Simulation summary

Crystal, Symmetry, Case, Theory, Result
KRbGeI4, Cmcm, -, DD-r2SCANH, theoretical bandgap energy 1.66 eV
In7N2P2Sb3, R3m, "Vac_In⁰ (site 1 of 7), 42-atom supercell", r2SCAN, density of states N(E) averaged over approximately EF ± 0.4 eV 0.178 states/eV per atom